DFT results

Q: What does a relaxation time of 10 fs in PBE with spin-orbit coupling give for ordered HfBr0.5Cl0.5 (space group R3m, rhombohedral) (temperature: 300, doping: 20)?
A: The n-type PF_max (300 K, τ = 10 fs) is 15.9 μW/(cm K²).

Q: What does a relaxation time of 10 fs in r2SCAN with spin-orbit coupling give for Li2HgSnTe4 (space group I-4, tetragonal) (temperature: 300, doping: 20)?
A: The n-type PF_max (300 K, τ = 10 fs) is 7.2 μW/(cm K²) and the p-type power factor maximised over carrier concentration at 300 K for a 10 fs scattering time is 6.7 μW/(cm K²).

Q: What does a relaxation time of 10 fs in r2SCAN with spin-orbit coupling give for CaGaTeBr3 (space group P3m1, trigonal) (temperature: 300, doping: 19)?
A: The n-type PF_max (300 K, τ = 10 fs) is 21.6 μW/(cm K²) and the p-type power factor maximised over carrier concentration at 300 K for a 10 fs scattering time is 3.6 μW/(cm K²).

Q: What does a relaxation time of 10 fs in r2SCAN give for KNa2Cu3Sb2 (space group R-3m, rhombohedral) (temperature: 300, doping: 20)?
A: The n-type PF_max (300 K, τ = 10 fs) is 16.1 μW/(cm K²) and the p-type power factor maximised over carrier concentration at 300 K for a 10 fs scattering time is 6.5 μW/(cm K²).